DFT results

- tetragonal AgAlSe2 (#115): DFT (PBEsol) theoretical smallest direct gap 0.668 eV [experiment: AgAlSe2 (chalcopyrite, I-42d): band gap 2.55 eV]
- tetragonal NaInGeO4 (#82): DD-RSH-CAM theoretical smallest direct gap 6.626 eV
- tetragonal LiInS2 (#141): DFT (r2SCAN) theoretical smallest direct gap 1.965 eV [experiment: LiInS2 (Pna21): band gap 3.57 eV (298 K)]
- KCuCl2 (I-42d): DD-RSH-CAM theoretical smallest direct gap 5.303 eV